Simulation summary

Formula; Space group; Case; Functional; Result; expt.
chalcopyrite AlCuSe₂; -; using the r²SCAN-relaxed structure; G₀W₀@r2SCAN, plus r2SCAN's shift by spin-orbit coupling; calculated band gap 2.42 eV; band gap 2.67 eV (chalcopyrite, 298 K)
Au₃LaF₁₂; R-3c; Mössbauer hyperfine parameters of 197Au; DFT-r2SCAN; "quadrupole splitting (QS) at the Au site -2.06 mm/s; principal EFG component Vzz at the Au site -19.3 ×10²¹ V/m²; Au quadrupolar asymmetry parameter ηQ 0.14"; -